First-principles data

Q: What does PBEsol give for trigonal TaNb3Co8 in P3m1 (no spin)?
A: The DOS near EF (about ±0.4 eV) is 1.469 states/eV per atom and the energy relative to the ferromagnetically initialized state is 0.75 meV per Co atom.